Simulation summary

When MnRhP2 in Pmc21 is calculated with HSE06, the calculated energy band gap is 0.00 eV. We ran HSE06 on monoclinic KSF5 in Cc, No. 9 and found that its calculated energy band gap is 7.24 eV.